In the lab, SiO2 (phase not stated) shows a mean surface energy of 0.287 J/m² (surface free energy in vacuo). According to AM05, the (0 0 1) facet of SiO2 [P21/c, #14] (film 4.1 angstroms in thickness) (remark: doubtful: it includes the strain energy of another functional's geometry) has a specific surface energy of 0.62 J m-2.
According to PET-OMAD-S (machine-learned potential), a neutral Rh vacancy in PdRhSe3 [R-3] (30-atom cell, from the pure elements) has an energy of formation of 1.49 eV.
According to DFT-PBEsol, BaMgAl2 [C2/m] has a θD from elastic constants of 267.0 K.
According to PET-OMat-S (machine-learned potential), Si substituting for C (next to 6 Nb) in Nb3WAl2C2 [P3m1] (1 in 8) has a ΔE_sub of 3.06 eV.